First-principles data

When a lead atom occupying a hafnium lattice site in monoclinic HfO2 (charge +1, spin 1/2, about C1 symmetry, nucleus: O with 3 Hf at 2.05 to 2.13 Å, 2.66 Å from the atom with the most spin) is calculated with PBEsol on HSE06 geometries (remark: the sign means little, as η is near 1), the quadrupolar coupling constant χ of oxygen-17 is 0.77 MHz.